Calculated properties

## orthorhombic Al6CuRu3 [Amm2], neutral vacant Al site (Va_{Al}) (site 2 of 6), 30-atom simulation cell, with respect to the elemental phases
DFT (r2SCAN) results
energy of formation: 1.7 eV

## hexagonal Al3GdC3 [P63/mmc], neutral antisite C on the Al sublattice (C_{Al}) (3-fold site), supercell size: 42 atoms
DFT-PBEsol results
mean radial displacement of the defect's first coordination shell (positive outward): -0.450 Å
largest displacement magnitude among host-lattice atoms: 0.450 Å